Computed values

When Sr2CuAu (P21/m) is calculated with r2SCAN, the Im ε_inter at ħω = 3 eV is 5.6 and the Im ε_inter at ħω = 5 eV is 2.5.

We ran r2SCAN on CeTcIrSi2 (I-4m2, tetragonal) and found that its Bader partial charge averaged over Ce sites is 1.59 e, its Bader partial charge averaged over Tc sites is -0.58 e, its Bader partial charge averaged over Ir sites is -1.71 e and its Bader partial charge averaged over Si sites is 0.35 e.

We ran r²SCAN+rVV10 shifted to the HSE06 gap on La2Br5 (P21/m, monoclinic) and found that its index of refraction at 589 nm for light polarized 45° from the c-axis is 1.91, its RI at 589 nm (along b) is 2.00 and its 589 nm refractive index along an indicatrix axis inclined at 44° to a is 2.02.

We ran r2SCAN on the 197Au Mössbauer spectrum of ZrAuZn2 (F-43m) and found that its gold quadrupole splitting Δ is 0.00 mm/s.